Calculated properties

1. bare Cu(111) as against amorphous SiO₂ with 4.1 × 10¹⁴ OH/cm², initial uptake of bis(cyclopentadienyl)cobalt after the inhibitor acetylacetone (enol) (100 Pa; a layer with a one-molecule gap in each cell wherever it stays), 10 Pa precursor partial pressure: transition-state theory on r2SCAN+rVV10 (no better than guessing on published processes) (remark: this method missed its lab check on sticking probabilities; first steps on ideal surfaces, not a film's selectivity; one patch of a glass that a learned potential made; the slab has a lower form; this approach missed its lab check on selectivity; uptake on Cu(111) is rough) orders of magnitude by which uptake on Cu(111) is faster than on SiO₂ at 150 °C -0.5, orders of magnitude by which uptake on Cu(111) is faster than on SiO₂ at 250 °C -0.8, orders of magnitude by which uptake on Cu(111) is faster than on SiO₂ at 350 °C -0.8